First-principles data

Within PBEsol, AgZnBi in C2/m, no. 12 is found to have an elastic Debye temperature of 169.5 K.
Within MS-PBEl, MnPdP in Pmmn (spins up-up-down-down) is found to have a largest spin moment on one atom of 2.079 μB.
Within rVV10, SbSe2 in R-3m (remark: doubtful: it relaxed to a cell whose proportions differ from the given one's by over 8%) is found to have a computed band gap of 0.00 eV.
Within HSE06+D3(BJ), WMoAs₂Br₂ in P3m1, no. 156 (-2% (0001) biaxial strain) is found to have a computed band gap of 1.08 eV.
Na₃AuTe₂ in I4₁32, no. 214 was studied in SevenNet-0 (machine-learned potential), where its lowest optical phonon at the zone centre (negative if imaginary) equals 21.98 cm⁻¹.
Within r2SCAN, La3Pt3InGaSn in Pm is found to have a density of states within about 0.2 eV of the Fermi level of 0.595 states/eV per atom.
Sr₃Bi₂S₆ in R3̄m, no. 166 was studied in HSE06+D3, where its density equals 4.923 g/cm³, its mean distance to the nearest neighbour equals 2.883 Å, its lattice constant a equals 4.140 Å, its lattice constant c equals 59.53 Å and its mean distance from the S site to its first shell of neighbours equals 2.933 Å.
Within PBEsol+D3(BJ), C₁₄H₁₀Br₂ in P2₁/c, no. 14 (at p = 1 GPa) is found to have a computed smallest direct gap of 3.377 eV.